First-principles data

Au3 K3 P2 (space group R$\bar{3}$m), temperature: 600, doping: 19 by a relaxation time of 10 fs in r2SCAN → peak thermoelectric power factor (PF) for electrons at 600 K with a constant relaxation time of 10 fs 49.2 μW/(cm K²), (S²σ)_max for hole doping (CRTA, τ = 10 fs, T = 600 K) 50.9 μW/(cm K²)
HfS2 (space group R-3m), temperature: 600, doping: 21 by a relaxation time of 10 fs in r2SCAN with spin-orbit coupling → peak thermoelectric power factor (PF) for electrons at 600 K with a constant relaxation time of 10 fs 42.6 μW/(cm K²), (S²σ)_max for hole doping (CRTA, τ = 10 fs, T = 600 K) 35.8 μW/(cm K²)
PdCl2 (space group C2/c), temperature: 600, doping: 21 by a relaxation time of 10 fs in r2SCAN with spin-orbit coupling → peak thermoelectric power factor (PF) for electrons at 600 K with a constant relaxation time of 10 fs 36.7 μW/(cm K²), (S²σ)_max for hole doping (CRTA, τ = 10 fs, T = 600 K) 27.2 μW/(cm K²)
RbAuTe (space group Cmcm), temperature: 600, doping: 20 by a relaxation time of 10 fs in r2SCAN with spin-orbit coupling → peak thermoelectric power factor (PF) for electrons at 600 K with a constant relaxation time of 10 fs 15.2 μW/(cm K²), (S²σ)_max for hole doping (CRTA, τ = 10 fs, T = 600 K) 25.0 μW/(cm K²)